According to PET-MAD-S 1.6 (machine-learned potential), hexagonal Be (space group P6_3/mmc) (biaxial ε∥ = +0.8%, (0001) plane) (remark: without LO-TO splitting) has a highest zone-center phonon of 658 cm⁻¹.
According to DFT-PBEsol, rhombohedral ZrHfO4 (space group R-3m) has a volume of 10.7 Å³ per atom.
According to DFT-r2SCAN, cubic FePbO3 (space group Pm-3m) has a magnetic moment of 0.80 μB per atom.
At the PET-OMat-S+D3(BJ) (machine-learned potential) level, cubic HLuO2 (space group Pa-3) (same cell size and shape as HInO2) shows a bulk modulus of 184 GPa.